Calculated properties

* rhombohedral gallium germanium telluride [R-3m, #166]: r²SCAN+D4 G 22 GPa, modulus of elasticity 52 GPa
* monoclinic Ti5Cr4Si3O20 [C2, #5]: r²SCAN+U G 81 GPa, modulus of elasticity 207 GPa
* tetragonal OsTiScO6 [P42nm, #102]: r²SCAN+U G 98 GPa, modulus of elasticity 258 GPa
* MnInF3 [P213]: r²SCAN+U G 19 GPa, modulus of elasticity 52 GPa
* tetragonal ReCs3F8 [I4/mmm, #139]: r²SCAN G 13 GPa, modulus of elasticity 34 GPa
* orthorhombic cesium ruthenate(VI) [Pnma, #62]: r²SCAN G 10 GPa, modulus of elasticity 26 GPa
* tetragonal V4Mn5Mg7O16 [P4mm, #99]: r²SCAN+U G 99 GPa, modulus of elasticity 248 GPa
* orthorhombic Nb3C2 [Fddd, #70]: r²SCAN G 120 GPa, modulus of elasticity 307 GPa
* hexagonal AlMn3C2 [P63/mmc, #194]: r²SCAN G 118 GPa, modulus of elasticity 289 GPa
* rhombohedral NiMn3Sc2 [R-3m, #166]: r²SCAN G 51 GPa, modulus of elasticity 126 GPa
* orthorhombic Nb4O5 [Cmmm, #65]: r²SCAN G 116 GPa, modulus of elasticity 297 GPa
* tetragonal CoMn4SiB2 [I4/mcm, #140]: r²SCAN G 126 GPa, modulus of elasticity 297 GPa
* orthorhombic RuFeMnO6 [Pmn21, #31]: r²SCAN+U G 92 GPa, modulus of elasticity 239 GPa
* tetragonal PdCu3O3 [P4122, #91]: r²SCAN+U+rVV10 G 19 GPa, modulus of elasticity 56 GPa
* triclinic FeCsPO5 [P-1, #2]: r²SCAN+U G 14 GPa, modulus of elasticity 37 GPa
* CuSiO3 [P-1]: r²SCAN+U G 47 GPa, modulus of elasticity 122 GPa
* triclinic TiY4F16 [P-1, #2]: r²SCAN+rVV10 G 24.5 GPa, modulus of elasticity 61.9 GPa
* Rb4Ba6Ni5Ir5O30 [R-3m]: r²SCAN G 36 GPa, modulus of elasticity 95 GPa
* tetragonal Be4CaCN2 [P4/mmm, #123]: r²SCAN G 99 GPa, modulus of elasticity 249 GPa
* monoclinic Sc4FeSbO10 [Pm, #6]: r²SCAN+U G 86 GPa, modulus of elasticity 222 GPa
* cubic AgPd6V [Fm-3m, #225]: r²SCAN G 52 GPa, modulus of elasticity 142 GPa
* trigonal MnNi2Te2 [P-3m1, #164]: r²SCAN G 26 GPa, modulus of elasticity 70 GPa
* tetragonal FeMg2LiTe4 [I-42m, #121]: r²SCAN G 11 GPa, modulus of elasticity 30 GPa
* rhombohedral Fe3MoY2 [R-3m, #166]: r²SCAN G 43 GPa, modulus of elasticity 113 GPa